Calculated properties

DD-r2SCANH with spin-orbit coupling gives KAuTe2 (space group P4/mbm, no. 127) a theoretical VBM–CBM gap of 1.08 eV.

hybrid DFT (HSE06) gives SnBrF (space group Cmcm, no. 63) a theoretical VBM–CBM gap of 2.72 eV.

r2SCAN+rVV10 gives Pb3Bi2Te6 (space group R-3m) a V/N of 34.5 Å³ per atom.

DFT (PBE) predicts that ScGaAl2 (space group P4/mmm, no. 123) has a V/N of 17.2 Å³ per atom.

r2SCAN+rVV10 predicts that CuPtAsS2 (space group Cmc21) has a calculated density of 7.63 g/cc, a formation energy with respect to competing phases of -49 meV/atom, a cohesion energy of 4.38 eV atom⁻¹ and a density of states at the Fermi energy of 0.03 per eV per atom. As measured, CuPtAsS2 (daomanite, Ama2) has a density of 7.57 g/cm³.

r2SCAN+rVV10 predicts that Ga2SiHSe2 (space group P-3m1, no. 164) has a net spin moment of 0.00 μB/atom.

DFT (PBEsol) gives CaCuSbF (space group P4/nmm, no. 129) a ρ(300 K) of 35.2 μΩ·cm.

rev-vdW-DF2 predicts that Bi2InPSe3 (space group P3m1, no. 156) has a net spin moment of 0.00 μB/atom.